We ran r2SCAN on Co1 Cu1 Pt2 [R-3m, #166] and found that its nearest neighbours (Co–Pt) is 2.63 Å and its nearest neighbours (Pt–Cu) is 2.66 Å.
When B6 Nb2 Zr1 [P6/mmm, #191] is calculated with r2SCAN, the mean Bader charge (Zr) is 1.65 e, the mean Bader charge (Nb) is 1.39 e and the mean Bader charge (B) is -0.74 e.
We ran r2SCAN on ordered CaPd₂Ge₀.₅Si₁.₅ [P-4m2, #115] and found that its permittivity at 633 nm (ε1) is -12 and its permittivity at 633 nm (ε2) is 10.
When Cu5 Ge1 Sn1 [P4/mmm, #123] is calculated with r2SCAN, the reflectance (450 nm) is 48 %, the reflectance (550 nm) is 42 %, the reflectance (633 nm) is 58 % and the reflectance (650 nm) is 64 %.